Calculated properties

Formula  Space group  System  Functional  Result
AuCl3  P2_1/c, no. 14  under 4 GPa  r²SCAN+D3(BJ)  longest distance from Au to its first shell of neighbours 2.342 Å; change in volume -15.63 %
Pt2Ag5Au5  Pmmm  -  r2SCAN  longest distance from Au to its first shell of neighbours 2.928 Å
Ba4Au2BiP  Pmmm, no. 47  -  HSE06  longest distance from Au to its first shell of neighbours 4.075 Å
AuPTe  Cm, no. 8  uniaxial strain ε = -2.4% along [010]  PBEsol  longest distance from Au to its first shell of neighbours 3.133 Å; mean transverse strain 0.942 %
CoPdAu2Sn4  C2/m, no. 12  -2.4% (100) biaxial strain  r2SCAN  longest distance from Au to its first shell of neighbours 2.882 Å; strain normal to the (100) plane 2.347 %
NiPtAu2Ag4  Pm, no. 6  -1.5% (001) biaxial strain  r2SCAN  longest distance from Au to its first shell of neighbours 2.980 Å; strain normal to the (001) plane 1.399 %
ZrAu3  Pmmn, no. 59  +1.5% (010) biaxial strain  r2SCAN  longest distance from Au to its first shell of neighbours 3.046 Å; strain normal to the (010) plane -1.808 %
BaSrAu3  Amm2, no. 38  under 4 GPa  r2SCAN  longest distance from Au to its first shell of neighbours 3.376 Å; change in volume -7.533 %
SnAu2H8  P-1, no. 2  uniaxial strain ε = -1.6% along [100]  r²SCAN+D3(BJ)  longest distance from Au to its first shell of neighbours 2.008 Å; mean transverse strain 0.306 %
LaAuZn2Si  Imm2, no. 44  uniaxial strain ε = +1.2% along [100]  r2SCAN  longest distance from Au to its first shell of neighbours 2.618 Å; mean transverse strain -0.352 %
AuAgBr5  C2/m, no. 12  -0.8% (100) biaxial strain  r²SCAN+D3(BJ)  longest distance from Au to its first shell of neighbours 2.450 Å; strain normal to the (100) plane 0.631 %
EuAu  Cmcm, no. 63  +1.6% (001) biaxial strain  PBEsol  longest distance from Au to its first shell of neighbours 3.219 Å; strain normal to the (001) plane -1.758 %